Computed values

* polar orthorhombic (Pca21) ZrO2 with Ca on 6.25% of the cation sites and compensating vacancies on 3.12% of the O sites, clamped to the polar phase's (001) plane at -2% biaxial strain, in its own lowest orientation, one quasi-random Zr30Ca2O62 cell: DFT-PBEsol (remark: not checked against measurements; the monoclinic phase is strongly distorted) relative energy ΔE (vs. monoclinic film) -5.8 meV per formula unit
* tetragonal P42/nmc ZrO2 with Mg substituting 6.25% of the cation sites and charge-compensating vacancies on 3.12% of the O sites, clamped to the polar phase's (111) plane at +2% biaxial strain, in its own lowest orientation, one quasi-random Zr30Mg2O62 cell: DFT-r2SCAN (remark: the same calculation in r2SCAN+rVV10 missed its lab check; the tetragonal cell is distorted, and is tetragonal only on average) relative energy ΔE (vs. monoclinic film) -15.6 meV per formula unit